Calculated properties

| compound | case | method | remark | site-averaged electrostatic potential difference φ_2 − φ_1 (layers indexed bottom to top) [mV] | site-averaged electrostatic potential difference φ_3 − φ_2 (layers indexed bottom to top) [mV] | site-averaged electrostatic potential difference φ_4 − φ_3 (layers indexed bottom to top) [mV] | site-averaged electrostatic potential difference φ_5 − φ_4 (layers indexed bottom to top) [mV] | site-averaged electrostatic potential difference φ_6 − φ_5 (layers indexed bottom to top) [mV] |
|---|---|---|---|---|---|---|---|---|
| AbA-BcB-AbA-BcB-CaC-AbA-stacked 6L WS$_2$ | sites lettered from the bottom, anions in capitals | rev-vdW-DF2 | not checked against measurements | -51.4 | 60.0 | -60.7 | -61.2 | -68.8 |